First-principles data

We ran optB86b-vdW on the (01-13) surface of CdI2-type GeI2 [P-3m1] and found that its surface energy per unit area is 0.22 J m-2.
When the (001) surface of Ba2Pt2SiP [P21] is calculated with DFT (r2SCAN), the work function φ is 2.94 eV.